| Crystal | Symmetry | Theory | G [GPa] | Young's modulus [GPa] | Poisson ratio | Density [g cm⁻³] | Bulk modulus of elasticity [GPa] | Ranganathan–Ostoja-Starzewski anisotropy index |
|---|---|---|---|---|---|---|---|---|
| Ni3ZrSc2 | Cmmm, No. 65 | r2SCAN | 45.1 | 120 | 0.33 | 6.21 | 121 | 0.04 |